Calculated properties

rutile titanium(IV) oxide (space group P42/mnm), Pt incorporated on the Ti sublattice (Pt_Ti), in the growth that favours it most, with chemical potentials relative to the elements of 0 eV for Pt and -7.76 eV for Ti; r2SCAN with HSE06 band edges (remark: not checked against measurements); formation energy in the +2 charge state with the Fermi level at the valence band maximum -1.02 eV; formation energy in the +1 charge state with the Fermi level at the valence band maximum -0.39 eV; formation energy in the 0 charge state with the Fermi level at the valence band maximum 0.40 eV; formation energy in the -1 charge state with the Fermi level at the valence band maximum 3.11 eV; formation energy in the -2 charge state with the Fermi level at the valence band maximum 5.98 eV; defect formation energy E^f for a mid-gap Fermi level 0.40 eV
rhombohedral BaTiO3 (space group R3m), Al on Ti's site, in the growth that favours it most, with chemical potentials relative to the elements of -7.01 eV for Al and -8.9 eV for Ti; r2SCAN with HSE06 band edges + a polaron self-interaction correction (remark: not checked against measurements); formation energy in the 0 charge state with the Fermi level at the valence band maximum 1.75 eV